Calculations on CuBe2GaTe4 in I-4, #82 with DD-r²SCANH with spin-orbit coupling yield a calculated band gap of 1.4 eV.